First-principles data

We ran harmonic transition-state theory on RPBE//rev-vdW-DF2 on the loss of one H atom from adsorbed CH₃CH₂CH₂ to the Ru(0001) surface, leaving CH₃CH₂CH* and H* and found that its log10 of the rate constant of the forward reaction in s⁻¹ at 200 °C is 13.0, its log10 of the rate constant of the forward reaction in s⁻¹ at 300 °C is 13.1, its log10 of the rate constant of the forward reaction in s⁻¹ at 400 °C is 13.1 and its base-10 logarithm of the per-site reverse rate constant in s⁻¹ at 300 °C and unit coverages is 7.0. When the reaction Mo(PF)F2* → Mo(PF)F* + F* on Mo(110) is calculated with harmonic transition-state theory on rev-vdW-DF2 (remark: this method missed its lab check on barriers), the log10 of the rate constant of the forward reaction in s⁻¹ at 200 °C is 10.0, the log10 of the rate constant of the forward reaction in s⁻¹ at 300 °C is 10.3, the log10 of the rate constant of the forward reaction in s⁻¹ at 400 °C is 10.5 and the base-10 logarithm of the per-site reverse rate constant in s⁻¹ at 300 °C and unit coverages is 8.3.